Calculated properties

| compound | symmetry | theory | remark | formation energy [eV per atom] | experiment |
|---|---|---|---|---|---|
| TaNb2Ga | No. 123 | r2SCAN+rVV10 | - | -0.2 | - |
| Sr2AlTaO6 | P4/mmm | MACE-MPA-0 (machine-learned potential) | - | -3.2 | - |
| ZrV2C | No. 63 | r2SCAN+SOC | - | -0.4 | - |
| Au2HgSiSSe3 | No. 8 | PET-OMAD-S (machine-learned potential) | - | -0.1 | - |
| MoPt2Ni | P4/mmm | DFT-LDA | - | -0.3 | - |
| Ta6CN5 | No. 162 | rSCAN | - | -1.2 | - |
| SnWO5 | No. 8 | optB86b-vdW | doubtful: it includes the strain energy of another functional's geometry | -1.9 | - |
| Ti2HgBr4 | No. 12 | DFT (PBEsol) | - | -1.1 | - |
| Cs2Hg2Br2I3Cl | Pm | PBEsol+D3(BJ) | doubtful: it includes the strain energy of another functional's geometry | -1.2 | - |
| Ir2PtZn4 | Cmmm | BLYP | doubtful: it includes the strain energy of another functional's geometry | -0.3 | - |
| PN2Cl5 | No. 1 | PET-MAD-S 1.6+D3(BJ) (machine-learned potential) | - | -0.6 | - |
| Ba3SiO | No. 74 | PBEsol+D3(BJ) | doubtful: it includes the strain energy of another functional's geometry | -1.3 | - |
| MgLaPd2Ge2 | P-3m1 | vdW-DF-cx | doubtful: it includes the strain energy of another functional's geometry | -0.8 | - |
| LaIn2AuO6 | No. 2 | DFT (PBEsol) | - | -1.7 | - |
| CaCu2In | No. 123 | DFT-LDA | - | 0.0 | - |
| TaNb2N3 | No. 44 | SevenNet-l3i5+D3(BJ) (machine-learned potential) | - | -1.1 | - |
| Pt2Si | No. 225 | r2SCAN meta-GGA | - | -0.8 | Pt2Si (I4/mmm): formation enthalpy = -213 kJ/mol (298 K) |
| Hf2Cr3Mn | No. 166 | DFT (PBEsol) | - | -0.2 | - |
| ordered Al0.75In0.25Sb | No. 215 | SCAN+rVV10 | - | -0.2 | - |
| TiPt3 | No. 139 | DFT-LDA | - | -0.9 | - |
| W3MoC4 | Pmm2 | DFT (PBEsol) | - | -0.2 | - |
| Al6Si5 | No. 167 | DFT-LDA | doubtful: it includes the strain energy of another functional's geometry | 0.1 | - |
| Na2GeBr4 | No. 65 | MS1 | - | -1.3 | - |
| NaLuTe2 | No. 164 | HSE06 hybrid DFT | doubtful: it includes the strain energy of another functional's geometry | -1.5 | - |